Calculated properties

According to r²SCAN with HSE06 band edges, P_N in Al₂C₃N₆ in R3̄c (at the chemical potentials of the host's decomposition phases) (remark: further charges may be stable) has a defect formation energy at mid-gap of 4.39 eV.